We ran DFT-r2SCAN on a Si vacancy defect near the (110) Si/SiO2 interface (6.7 Å into the Si from interface 1, at a site bonded to 4 Si) (remark: one site in one model; the same calculation in HSE06 missed its lab check) and found that its transition level above valence band of Si (+1/0) is 0.05 eV and its transition level above valence band of Si (0/-1) is 0.48 eV.